Computed values

Within PBEsol + transition-state theory with r2SCAN vibrations, the point defect V<sub>Rh</sub> in elemental rhodium [Fm-3m] (remark: the same calculation in r2SCAN missed its lab check on diffusion in compounds, but not in pure metals) is found to have a log10(D<sub>defect</sub> / cm² s⁻¹) at 300 °C of -18.5. Mg on W's site at the 1/2⟨111⟩ screw dislocation in W [Im-3m] (Burgers vector 1/2⟨111⟩, line along ⟨111⟩, one defect per 8.2 Å of line) was studied in PBEsol, where its d<sub>NN</sub>(Mg) at the dislocation core equals 2.69 Å, its Löwdin Q(Mg), core site equals 1.18 e, its distance from the dislocation core center to the most stable site equals 1.5 Å and its ΔV/V (Voronoi) of its most favorable site in the clean core equals 3.4 %. A Ga atom (bonded to 4 O; to 5 O without the defect; 2.20 Å from the defect) at an O vacancy (charge +2; the missing O was bonded to 1 In and 3 Ga; nearest metals In at 2.0 Å, Ga at 2.2 Å, Ga at 2.4 Å, Ga at 2.8 Å and Ga at 3.3 Å) in amorphous indium-gallium oxide (1:5 In:Ga) was studied in LAK on r2SCAN geometries (remark: such values missed their lab check; a learned potential made the glass; includes a lasting rearrangement of the glass), where its ⁷¹Ga NMR quadrupolar coupling parameter C_Q equals 17.9 MHz. I abstraction from SiIN(C(CH<sub>3</sub>)(NCH<sub>3</sub>))(CH<sub>3</sub>)* by the Si-terminated RhSi(011) surface (MnP-type, b < a < c) to give SiN(C(CH<sub>3</sub>)(NCH<sub>3</sub>))(CH<sub>3</sub>)* and I* was studied in harmonic transition-state theory on RPBE//rev-vdW-DF2, where its lg(k<sub>fwd</sub>/s⁻¹) at 200 °C equals 11.3, its lg(k<sub>fwd</sub>/s⁻¹) at 300 °C equals 11.6, its lg(k<sub>fwd</sub>/s⁻¹) at 400 °C equals 11.8 and its log10 of the backward rate constant in site⁻¹ s⁻¹ at 300 °C and unit coverages equals 9.0. Within RPBE//rev-vdW-DF2, the reaction Ru(PhEt)(chd)* → Ru(cyclo[CH2CHCHCHCHCH])(PhEt)* + H* on Ru(0001) (PhEt: ethylbenzene, chd: 1,3-cyclohexadiene) (remark: this method puts whole depositions too far uphill) is found to have a Δ<sub>r</sub>E for separately adsorbed species of -0.87 eV. One N2 molecule in regular-density glassy SiO<sub>2</sub> (structure created by bond switching) (at the migration bottleneck of one glass model, inside a ring with 8 Si and 8 O members, centred 2.03 Å from the nearest atom before gas insertion, tightest contact 2.52 Å from guest N to host O) was studied in rev-vdW-DF2 on r2SCAN+rVV10 geometries (remark: the same calculation in r2SCAN+rVV10 missed its lab check on average over such films; the glass is a bond-switching model; the top is approximate, as no saddle converged), where its bottleneck energy of the easiest permeation path through the glass, relative to the permeant in vacuum equals 1.06 eV and its diffusion activation energy E<sub>D</sub> (maximum along the most favourable pathway through the glass, measured from the most stable site) equals 1.31 eV. Within r2SCAN, an O atom (bonded to 2 In and 1 Ga at 1.85 to 2.09 Å) in amorphous In-Ga oxide (In:Ga = 1:1) (defect-free, quenched sample 2) (remark: such values missed their lab check; a learned potential made the glass; the sign means little, as η is near 1) is found to have a ¹⁷O quadrupole coupling C_Q (eQV_zz/h) of -4.58 MHz and an EFG asymmetry parameter η of 0.93. Al (single atom) / free-standing pristine 1L 1T-HfSe<sub>2</sub> (transition state for permeation through the layer) was studied in r2SCAN+rVV10 (remark: the spin state depends on the k-mesh), where its Al magnetic moment (Hirshfeld) equals 0.01 μ_B and its total spin moment M<sub>tot</sub> equals 1 μ_B. Within unimolecular rate theory on PBE0-D3(BJ), gaseous cyclo[CH2CH2CH2CH2CH2] (p = 10 Pa, p(N<sub>2</sub>) = 100 Pa) (remark: the same calculation in ωB97M-V missed its lab check on main-group rates; faster routes may be missing) is found to have a log10 of an upper bound on the summed rates of all one-step unimolecular decomposition channels in s⁻¹ at 100 °C of -35.9, a log10 of an upper bound on the summed rates of all one-step unimolecular decomposition channels in s⁻¹ at 200 °C of -24.5, a log10 of an upper bound on the summed rates of all one-step unimolecular decomposition channels in s⁻¹ at 300 °C of -17.0, a log10 of an upper bound on the summed rates of all one-step unimolecular decomposition channels in s⁻¹ at 400 °C of -11.7 and a minimum possible temperature for the overall single-step unimolecular decomposition rate to reach 0.01 s⁻¹ of 720 °C. Within PBEsol on r2SCAN geometries, an extra Cu atom in amorphous Zn2SiO4 (charge -1, Fermi level at mid-gap, mean over cells' lowest sites) (remark: not checked against measurements; a learned potential made the glass) is found to have a formation energy with μ_Cu = E(bulk Cu) of 2.55 eV and an insertion energy relative to an isolated Cu atom of -1.53 eV. Within r2SCAN+rVV10, a freestanding (101)-oriented Hf<sub>0.5</sub>Zr<sub>0.5</sub>O<sub>2</sub> thin film 8 cation layers thick, cut from the ferroelectric orthorhombic Pca2_1 phase (polarization along the c axis, alternating Hf/Zr layers, coverage of 5 H<sub>2</sub>O per 37 Å² on each surface) (remark: not checked against measurements; some molecules are loosely bound and turn easily; sensitive to the arrangement of H; the k-mesh can miss a band edge) is found to have an E<sub>vac</sub> − E<sub>CBM</sub>(bulk) at the positive polar face of 0.12 eV and an E<sub>vac</sub> − E<sub>CBM</sub>(bulk) at the negative polar face of 3.84 eV. Within ωB97X-D3(BJ), gaseous NbCl3⁻ (quartet, anion of: niobium trichloride) is found to have a Nb(center)–Cl(ligand) distance of 2.392 Å and a Cl–Nb–Cl interatomic angle of 120 °.